According to DFT-r2SCAN, Zr incorporated on the Hf sublattice (site 1 of 2) in CaHf3N4 [P6_3/mmc] (with 5.56% zirconium) has a cell parameter a of 3.231 Å, a c-axis length of 21.71 Å, an average bond length at the dopant site (6 nearest neighbors) of 2.332 Å and a relative change in mean atomic volume of 0.214 %.
At the DFT-r2SCAN level, C7GeSi6Sn2 [Cm] shows a cell parameter a of 22.43 Å, a b lattice parameter of 3.273 Å and a c-axis length of 5.751 Å.
According to DFT-r2SCAN, vanadium incorporated on the Cd sublattice in hexagonal cadmium telluride (substitution level 1/18) has a cell parameter a of 4.630 Å, a c-axis length of 7.558 Å and a relative change in mean atomic volume of -0.587 %.
At the DFT-r2SCAN level, Zn incorporated on the Si sublattice (next to 3 Co, 5 Sc and 1 Si) in Co2Sc3Si3 [Cmcm] (substitution level 1/18) shows a cell parameter a of 3.923 Å, a b lattice parameter of 9.896 Å, a c-axis length of 12.78 Å, an average bond length at the dopant site (9 nearest neighbors) of 2.649 Å and a relative change in mean atomic volume of 0.422 %.